Calculated properties

Q: What does DD-PBE0 on HSE06 geometries give for a Mn-for-Ga substitution next to a Zn-for-Ga substitution (Mn_Ga–Zn_Ga) in hexagonal GaN (q = -1, S = 2, approx. Cs point group)?
A: The total net spin on gallium atoms is 0.11 electrons, the total net spin on manganese atoms is 3.77 electrons, the total net spin on nitrogen atoms is 0.12 electrons and the total net spin on zinc atoms is 0.00 electrons.

Q: What does PBEsol ΔSCF on r2SCAN+rVV10 geometries give for a C atom (in C12H31MoN4; bonded to N and 3 C; one of 2 alike) of reacted Mo(NtBu)2(NMe2)2 (turned into C12H31MoN4 (with H from the slab, on O)) on (OH + H)/Si(100)-(2×1) (one pair per dimer, all OH on one side of the row) (adsorption density 0.42 nm⁻²) (remark: its lab check passed, but had no case like this; the surface is metastable, as it has a lower form; other products may be lower)?
A: The C 1s core-level binding energy (CLBE, from the surface's pre-adsorption vacuum level, aligned to one measured peak) is 290.83 eV.

Q: What does RPBE on r2SCAN geometries give for an Hf atom dissolved interstitially in amorphous W64B20N16 (optimized from starting points in the largest free-volume pockets, avg. over sites) (remark: the same calculation in r2SCAN missed its lab check; a learned potential made the glass; some hops don't start from their lowest state; single hops understate the barrier to diffusion)?
A: The lowest single-hop migration barrier is 2.76 eV and the saddle-point solution energy of the lowest-barrier hop vs. bulk Hf is 2.21 eV.

Q: What does harmonic transition-state theory on RPBE//rev-vdW-DF2 give for the reaction CH3CH(CH3)OH* → CH3CH(CH2)OH* + H* on Ir(111) precovered with 2.9 CH2CHCH2 per nm² (1.03 nm² cell) (remark: the layer rearranges into a higher form than its reference, and a lower one may exist; any barrier to entering the layer is left out; may be too fast, as any rise to the separated fragments isn't counted)?
A: The common logarithm of the reaction probability per surface collision from the gas phase at 300 °C, layer blocking not included is -22.4.

Task: estimate the DD-PBE0 on HSE06 geometries result for a Lu-for-Hf substitution next to a Ti-for-Hf substitution (Lu_Hf–Ti_Hf) in monoclinic HfO2 (#14) (charge +1, spin 1, about C1 symmetry, nucleus: Hf with 7 O at 2.03 to 2.21 Å, 4.46 Å from the atom with the most spin).
Answer: local spin population from Voronoi analysis -0.015 electrons

Task: estimate the r²SCAN result for diffusion of the pair of substitutional Ta and a vacancy on Si sites along the coincidence interface of tetragonal MoSi2(110) with Ti-terminated TiN(111) (4:9 surface unit cells, twist angle 0.1°, in-plane strain in TiN of 0.9% and 0.6%) (remark: this method missed its lab check; an idealized interface).
Answer: energy barrier to migration along [-111] 2.10 eV, migration barrier in the plane, perpendicular to [-111] 2.10 eV and migration barrier along the easiest direction, referenced to bulk 0.87 eV

Q: What does PBEsol ΔSCF on r2SCAN geometries give for a Ga-for-Al substitution next to a vacant Al site (Ga_Al–Va_Al) in w-AlN (charge -3, atom: Ga with 4 N at 1.85 to 2.00 Å, part of the defect) (remark: such values missed their lab check, which had only other elements)?
A: The Ga 2p XPS chemical shift vs. Ga on the Al site (q = 0) is -1.64 eV.

Q: What does r2SCAN on HSE06 geometries give for a Li-for-Mg substitution next to a N-for-O substitution (Li_Mg–N_O) in periclase (MgO) (charge state -1, S = 1/2, approximately C_4v symmetry)?
A: The total net spin on lithium atoms is 0.03 electrons, the total net spin on magnesium atoms is 0.04 electrons, the total net spin on nitrogen atoms is 0.79 electrons and the total net spin on oxygen atoms is 0.14 electrons.

Task: estimate the LAK on r2SCAN geometries result for an O atom (bonded to 2 In and 1 Ga; 3.44 Å from the defect) at an O vacancy holding one H (charge -1; as H on metal; the missing O was bonded to 1 In and 2 Ga; nearest metals Ga at 1.7 Å, In at 1.8 Å, Ga at 2.2 Å, Ga at 3.2 Å and Ga at 3.3 Å) in non-crystalline In-Ga oxide of metal composition In:Ga = 1:5 (remark: such values missed their lab check; a learned potential made the glass; metals trap two of the electrons, and in HSE06 such forms are almost never as stable as charge +1; the sign means little, as η is near 1).
Answer: ¹⁷O C_Q 3.81 MHz

Q: What does r²SCAN give for the 13 O atoms (those within 4 Å of the defect) at an O vacancy holding one H (charge +1; as H on metal; the missing O was bonded to 1 In, 2 Ga and 1 Zn; nearest metals Ga at 1.8 Å, Zn at 1.8 Å, In at 2.2 Å, Ga at 2.9 Å and In at 3.7 Å) in non-crystalline In–Ga–Zn oxide with [In]:[Ga]:[Zn] = 2:1:1 (remark: not checked against measurements; a learned potential made the glass; without the cell's charged background, about 0.2 eV higher per unit of positive charge)?
A: The average initial-state O 1s BE shift vs. the same atoms in the defect-free cell is -0.14 eV.

Q: What does rev-vdW-DF2 give for a single Ge atom adsorbed on TiN(111) with a monolayer of NH in the positions the next N layer would occupy (remark: the same calculation in r2SCAN+rVV10 missed its lab check on barriers; an idealized termination)?
A: The E_d (hopping, easiest direction) is 0.550 eV.

Task: estimate the HSE06 result for a substitutional Hg impurity (Hg_C) in cubic diamond (C) (charge -1, spin 1/2, about C3v symmetry, nucleus: Hg with 4 C at 1.92 to 1.96 Å, part of the defect, 1.96 Å from the atom with the most spin).
Answer: local spin population from Voronoi analysis 0.156 electrons, local s-channel spin population (PAW-sphere projection) -0.007 electrons, local p-channel spin population (PAW-sphere projection) 0.128 electrons and N_d↑ − N_d↓ in the atom's PAW sphere 0.088 electrons

Task: estimate the ωB97X-D3(BJ) result for gaseous MgCp(OSiMe3) (name: (cyclopentadienyl)(trimethylsiloxo)magnesium).
Answer: center–ligand internuclear distance R(Mg–C) 2.299 angstrom, internuclear separation R(Mg–O) 1.791 angstrom and angle subtended at Mg by the cyclopentadienyl ring centre and the O atom 180 degrees

Q: What does ωB97M-V//r2SCAN+rVV10 give for the reaction Al(NMe2)2* + F* + Ga(NMe2)3(g) → Al(NMe2)3* + GaF(NMe2)2(g) at a top Al atom (originally bonded to 3 F and 3 O) on fluorinated α-Al2O3(0001), θ(F) = 10.2 nm⁻² (for a reconstructed variant of the surface, lateral cell area 1.37 nm²) (remark: not checked against measurements; a state may be metastable; the surface has many rebuilt forms, and lower ones may exist)?
A: The ΔE_uptake of the ligand is 0.80 eV.

Task: estimate the r2SCAN+rVV10 result for a short-circuited metal-ferroelectric-metal capacitor with (001)-oriented Pca21 Hf0.5Zr0.5O2 and RuAl(110) electrodes (8 cation planes thick, ordered alloy, CsCl-type RuAl strained to fit the film, abrupt single-domain model, polarization counted from cubic fluorite, with 1/2 O removed and 1/2 F added for each outermost cation at its top interface, polarized away from the top interface) (remark: not checked against measurements; includes any change in the interface's reconstruction).
Answer: energy change from the stoichiometric interface (relative to O2 and F2 at 0 K, uncorrected) 0.17 eV per O replaced

Q: What does HSE06 give for an As vacancy near the Al2O3/cation-terminated In0.5Ga0.5As(001) interface (depth 2.0 Å into In0.5Ga0.5As from interface 1 (top cation-terminated In0.5Ga0.5As(001)/Al2O3 interface), bonded to 2 Ga and 2 In) (remark: one site in one model; one charge is only metastable; includes a wider rearrangement of the stack; not converged with the cell's size; this method missed its lab check; includes rebonding)?
A: The mass-weighted displacement ΔQ between charge states -1 and -3 is 40.0 amu^½ Å.